{"formula": "SiF2CH3 adsorbed on (112)-oriented, Si-terminated tetragonal MoSi2 after prior adsorption of 14.5 F atoms/nm²", "case": "slab cell with a surface area of 1.24 nm²", "xc": "RPBE//rev-vdW-DF2", "remark": "the same calculation in rev-vdW-DF2 missed its lab check on clean surfaces; the surface itself rearranges; the layer rearranges into a higher form than its reference, and a lower one may exist; an adsorbed state may be short-lived; the layer has a lower arrangement that the search missed; may include a further rebuilding of the surface", "formation energy relative to CH4(g), SiH4(g), HF(g) and H2(g) [eV]": -0.65, "weakening of adsorption relative to the clean surface (positive if weaker) [eV]": 1.82}
{"formula": "self-trapped holes (a peroxide at charge +2) in amorphous In-Ga-Zn oxide (In:Ga:Zn = 5:1:3)", "case": "on atoms within a few Å of an O site at the top of the valence band, originally bonded to Zn at 1.95 Å, Zn at 2.05 Å, In at 2.15 Å, In at 2.19 Å, Fermi level at the conduction band minimum, against the perfect film", "xc": "r²SCAN", "remark": "a learned potential made the glass; not checked against measurements, and a related check on crystals missed; one site in one model; the holes would rather be in the valence band", "formation energy of the defect in the +2 charge state [eV]": 2.62}
{"formula": "CN on Al-terminated Al3Ti(110)", "xc": "optB88-vdW//rev-vdW-DF2", "remark": "the same calculation in rev-vdW-DF2 missed its lab check", "energy of formation from CH4(g), NH3(g) and H2(g) [eV]": 1.86}
{"formula": "Ru(CH3C(O)CC(CH3)O)(acac) adsorbed on Ru/Si-terminated CsCl-type RuSi(110)", "case": "acac: acetylacetonate", "xc": "optB88-vdW//rev-vdW-DF2", "remark": "the same calculation in rev-vdW-DF2 missed its lab check", "reaction energy to form it from solid ruthenium and gaseous CH4, H2O and H2 [eV]": 9.80}